Simulation summary

DFT (PBEsol) predicts that trigonal TaSi₂C₃ [P3m1] has a density of states within about 0.2 eV of the Fermi level of 0.405 states/eV per atom, a shear modulus (Hill average) of 100.6 GPa, a Young's modulus (Hill average) of 260.9 GPa, an elastic constant C11 of 415.0 GPa, an elastic constant C12 of 124.2 GPa and an elastic constant C13 of 102.3 GPa.

DFT (PBEsol) gives hexagonal SrPd₅ [P6/mmm] a density of states within about 0.2 eV of the Fermi level of 0.897 states/eV per atom.